DFT results

V_O in amorphous In-Ga-Zn-O (In:Ga:Zn = 5:1:3 at. ratio), Fermi level at the conduction band minimum, against ½O2 by HSE06 (relaxed in HSE06) (remark: a learned potential made the glass; not checked against measurements; some of its traps are shallow in r2SCAN, and may ionise in a larger cell) => SD of E_form over sites (charge state 0) 0.38 eV
hydrogen interstitial defect in amorphous In-Ga-Zn oxide of metal composition In:Ga:Zn = 1:1:2, Fermi level at the conduction band minimum, against ½H2 by r2SCAN meta-GGA (remark: a learned potential made the glass; not checked against measurements) => SD of E_form over sites (charge state +1) 0.21 eV, std. dev. of ΔEf among defect sites (charge state -1, only hydride sites kept at -1) 0.26 eV
an O vacancy holding one H in amorphous In-Ga oxide (In:Ga = 3:1), Fermi level at the conduction band minimum, against ½O2 and ½H2 by HSE06 (relaxed in HSE06) (remark: a learned potential made the glass; not checked against measurements) => SD of E_form over sites (charge state +1) 0.38 eV
hydrogen interstitial defect in amorphous In-Ga-Zn oxide of metal composition In:Ga:Zn = 1:3:6, Fermi level at the conduction band minimum, against ½H2 by HSE06 (relaxed in HSE06) (remark: a learned potential made the glass; not checked against measurements) => SD of E_form over sites (charge state +1) 0.22 eV, std. dev. of ΔEf among defect sites (charge state -1, only hydride sites kept at -1) 0.33 eV
fluorine interstitial defect in amorphous In-Ga-Zn oxide of metal composition In:Ga:Zn = 2:2:1, Fermi level at the conduction band minimum, against ½F2 by HSE06 (relaxed in HSE06) (remark: a learned potential made the glass; not checked against measurements) => SD of E_form over sites (charge state -1) 0.35 eV
H interstitial in amorphous In-Zn-O (In:Zn = 1:5), Fermi level at the conduction band minimum, against ½H2 by HISS (remark: a learned potential made the glass; not checked against measurements; some of its traps are shallow in r2SCAN, and may ionise in a larger cell) => SD of E_form over sites (charge state -1) 0.40 eV
two H trapped at one O vacancy in amorphous In–Ga–Zn–O with an In:Ga:Zn cation ratio of 2:1:2, Fermi level at the conduction band minimum, against ½O2 and ½H2 by HSE06 (relaxed in HSE06) (remark: a learned potential made the glass; not checked against measurements) => SD of E_form over sites (charge state 0) 0.33 eV
F interstitial defect in a low-density amorphous InGaZnO₄ network (5.24 g cm⁻³), Fermi level at the conduction band minimum, against ½F2 by HSE06 (relaxed in HSE06) (remark: a learned potential made the glass; not checked against measurements) => SD of E_form over sites (charge state -1) 0.26 eV
chlorine interstitial defect in amorphous In-Ga-Zn oxide of metal composition In:Ga:Zn = 3:1:1, Fermi level at the conduction band minimum, against ½Cl2 by HISS (remark: a learned potential made the glass; not checked against measurements) => SD of E_form over sites (charge state -1) 0.44 eV
single H substituting for one O in amorphous In–Zn oxide of composition In:Zn = 1:2, Fermi level at the conduction band minimum, against ½O2 and ½H2 by DD-PBE0 (remark: a learned potential made the glass; not checked against measurements) => SD of E_form over sites (charge state +1) 0.27 eV
an O vacancy in amorphous In-Ga-Zn oxide (In:Ga:Zn = 1:4:1), Fermi level at the conduction band minimum, against ½O2 by HISS (remark: a learned potential made the glass; not checked against measurements; some of its traps are shallow in r2SCAN, and may ionise in a larger cell) => SD of E_form over sites (charge state 0) 0.42 eV
substitutional Cl at the O site in a-InGaZnO with In:Ga:Zn = 1:2:1, Fermi level at the conduction band minimum, against ½Cl2 and ½O2 by r2SCAN meta-GGA (remark: a learned potential made the glass; not checked against measurements; some of its traps are shallow in r2SCAN, and may ionise in a larger cell) => SD of E_form over sites (charge state -1) 0.52 eV
Cl_O in amorphous Ga-Zn oxide (Ga:Zn = 1:5), Fermi level at the conduction band minimum, against ½Cl2 and ½O2 by HSE06 (relaxed in HSE06) (remark: a learned potential made the glass; not checked against measurements; some of its traps are shallow in r2SCAN, and may ionise in a larger cell) => SD of E_form over sites (charge state -1) 0.59 eV
O vacancy occupied by a single H atom in amorphous In-Ga-Zn-O (In:Ga:Zn = 4:1:1), Fermi level at the conduction band minimum, against ½O2 and ½H2 by HSE06 (relaxed in HSE06) (remark: a learned potential made the glass; not checked against measurements; some of its traps are shallow in r2SCAN, and may ionise in a larger cell) => SD of E_form over sites (charge state -1) 0.49 eV
an O vacancy holding two H in amorphous Ga2O3, Fermi level at the conduction band minimum, against ½O2 and ½H2 by DD-PBE0 (remark: a learned potential made the glass; not checked against measurements) => SD of E_form over sites (charge state +2) 0.28 eV, SD of E_form over sites (charge state 0) 0.29 eV
hydrogen interstitial defect in amorphous In-Ga-Zn oxide of metal composition In:Ga:Zn = 10:1:1, Fermi level at the conduction band minimum, against ½H2 by DD-PBE0 (remark: a learned potential made the glass; not checked against measurements) => SD of E_form over sites (charge state +1) 0.25 eV, std. dev. of ΔEf among defect sites (charge state -1, only hydride sites kept at -1) 0.39 eV